crystal & space group & system & functional & remark & lowest Γ-point phonon frequency excluding acoustic modes (imaginary reported as negative) [cm⁻¹] \\
\hline
A7 Sb & - & - & r2SCAN meta-GGA & - & 112.7 \\
HfZr$_{3}$O$_{8}$ & P$\bar{4}$3m & - & DFT (PBEsol) & doubtful & -40.10 \\
Cd$_{2}$SeTe & R3m & - & PET-MAD-S 1.6+D3(BJ) (machine-learned potential) & - & 30.41 \\
WNb & Cmmm & - & BLYP & - & 156.5 \\
GeZrN$_{2}$ & P4/mmm & - & PET-OMat-S (machine-learned potential) & - & -176.8 \\
R8 Si & R-3 & +2% biaxial strain in the (0001) plane & SCC-DFTB (tight binding) & - & 140.4 \\
SnO & - & two-dimensional structure & DFT (PBEsol) & - & 108.5 \\
Pt2Mo-type VNi2 & Immm & +2% uniaxial strain along [100], other dimensions held & MEAM (force field) & doubtful: it relaxed to a cell whose proportions differ from the given one's by over 8% & 208.9 \\